Calculated properties

Compound	Symmetry	System	Method	Remark	Result
Li2AuAlAs2	#160	neutral Li monovacancy (4-fold site), 24 atoms per supercell, pure elements as reference	DFT-PBEsol	-	E_f 0.9 eV
ZrTiSe2Te2	-	I-for-Se substitution (next to 2 Ti and 1 Zr) in a sheet, doped with 25% iodine	DFT-PBE	doubtful	workfunction 4.6 eV
VCo2Sn(110) surface	#225	film 4.3 angstroms in thickness	DFT-PBE	doubtful	workfunction 4.5 eV
InAl3N4	#8	neutral interstitial H atom, 32 atoms per supercell, pure elements as reference	PET-OMat-S+D3(BJ) (machine-learned potential)	-	E_f 1.1 eV